{"compound": "amorphous SiO2 with 4.1 F per nm²", "system": "etch step (*O)3SiF + CH3F(g) → (*O)2SiF2 + *OCH3 (CH3F breaking the Si-O back bond), at the Si that starts bonded to F at 1.56, O at 1.61, O at 1.62 and O at 1.64 Å, whose 1.61 Å bond breaks, 1.45 nm² cell", "method": "transition-state theory on r2SCAN+rVV10", "remark": "this method missed its lab check on barriers; one patch of a glass that a learned potential made; one site of one small amorphous model; other bonds change too; the surface is metastable, as it has a lower form", "log10 of the rate of crossing the barrier in s⁻¹ (from the gas at 1 Torr, per free site, 25 °C)": -36.7, "log10 of the rate of crossing the barrier in s⁻¹ (from the gas at 1 Torr, per free site, 250 °C)": -20.1, "log10 of the rate of crossing the barrier in s⁻¹ (from the gas at 1 Torr, per free site, 600 °C)": -11.0, "log10 of the rate constant of crossing the barrier in s⁻¹ (from the adsorbed state, 25 °C)": -31.8, "log10 of the rate constant of crossing the barrier in s⁻¹ (from the adsorbed state, 250 °C)": -13.1, "log10 of the rate constant of crossing the barrier in s⁻¹ (from the adsorbed state, 600 °C)": -3.1}